Computed values

Calculations on orthorhombic Fe4Ni2PdPt (Cmmm, orthorhombic) (at 10 GPa) with DFT (LDA) yield a net spin moment of 1.5 μ_B/atom.